Calculated properties

InP (F-43m), recoiling In atom, bonded to 4 P, 144-atom cell at 0 K, kicked about 3° off [111], 3° from pointing at a bonded neighbour, on a line that passes 0.1 Å from the P atom 2.5 Å ahead, one trajectory after a recoil of 11.9 eV | RPBE on r2SCAN geometries (remark: not checked against measurements) | excess energy of the relaxed damaged cell over the undamaged cell: 6.99 eV
cleavage by HF2⁻ with NH4⁺ of the Si–O bond of Si(NH2)2(OH)–OSiH3, a silicon oxynitride cluster, in aqueous medium, microsolvated by 3 additional H2O, c(preassociated etchant) = 1 mol/L, associative path | ωB97M-V/SMD//B3LYP-D4 (remark: this method missed its lab check; the change with temperature is unreliable; probably overstates the barrier, as another protonated group would leave first) | largest free energy barrier at 80 °C measured from the reactants or any preceding minimum: 90.5 kJ/mol | decadic logarithm of the Eyring–Polanyi rate per bond in s⁻¹ at 80 °C with the pre-formed etchant complex at 1 mol dm⁻³: -0.5